First-principles data

Calculations on Tl₄GaBr₅ (space group I4/mmm, no. 139) with r2SCAN+rVV10 yield an ab-plane effective electron mass of 0.37 mₑ and a conduction-band effective mass along c of 0.46 mₑ.
With r2SCAN+rVV10, we obtain for C13H16N2S (space group P-1) an electron effective mass me* at 7° from a of 3.2 mₑ, an electron effective mass me* (12° off the b-axis) of 4.3 mₑ and an electron effective mass in a direction tilted 5 degrees from the perpendicular to the ab plane of 20 mₑ.
Calculations on Ba3Er2O5F2 (space group I4/mmm) with r²SCAN yield an ab-plane effective electron mass of 0.52 mₑ and a conduction-band effective mass along c of 0.62 mₑ.
Calculations on Sm₃MgAlS₇ (space group P6₃, no. 173) with r²SCAN yield an ab-plane effective electron mass of 2.9 mₑ and a conduction-band effective mass along c of 0.91 mₑ.